Calculated properties

crystal, system, method, remark, result
amorphous SiO2 with 4.1 OH per nm², "reaction O-H* + O-SiH2Me* → (O)2SiHMe* + H2 (later ligand exchange; following O-H* + SiH3Me → O-SiH2Me* + H2; the grafted Si is bonded to one O of the surface), 1.45 nm² cell", rev-vdW-DF2//r2SCAN+rVV10, not checked against measurements; one patch of a glass that a learned potential made, "reaction energy (to the separated products) -0.66 eV; reaction energy (to the adsorbed products, before desorption) -0.71 eV; desorption energy of the gaseous product 0.05 eV"
adsorbate-free Ru(0001), "band of the rock of CH3 bonded to N (mixed with the antisymmetric N-C stretch of CH3 bonded to N; the 2nd highest in wavenumber of 3 such; 6 modes per cell) at the reacting site after the step Ti(NMe2)4 → Ti(NMe2)3* + NMe2*, 1.0 nm² cell", rev-vdW-DF2, such values missed their lab check in r2SCAN+rVV10; the product may have lower forms, harmonic wavenumber (intensity-weighted mean) 1105 cm-1
(111)-oriented SrTiO₃/BaZrO₃ perovskite superlattice, "1 and 1 cation planes in turn, stress-free, space group I-4, pseudocubic axes a ≤ b ≤ c, single domain at 0 K and fixed strain", r2SCAN+rVV10 with PBEsol's Born charges and ε∞, this method missed its lab check; a very soft mode makes the permittivity uncertain normal to the layers; its symmetry isn't settled; omits the quantum motion that keeps real SrTiO3 non-polar, mean static permittivity 132; static permittivity normal to the layers 132; static permittivity along a 156; static permittivity along b 156; static permittivity along c 82.0
"indium zinc oxide (amorphous, 1 In per 1 Zn)", "Zn atom (neighbours O at 1.92, 1.94 and 2.03 Å; H at 1.77 Å; nearest metal Zn at 2.73 Å; 1.77 Å from the defect) at an O vacancy holding one H (charge +1; as H on metal; the missing O was bonded to 1 In and 3 Zn; nearest metals Zn at 2.0 Å, In at 2.2 Å, Zn at 2.3 Å, In at 3.0 Å and Zn at 3.1 Å)", LAK on r2SCAN geometries, such values missed their lab check; a learned potential made the glass; includes a lasting rearrangement of the glass, quadrupole coupling C_Q of ⁶⁷Zn -13.6 MHz; field-gradient asymmetry η 0.50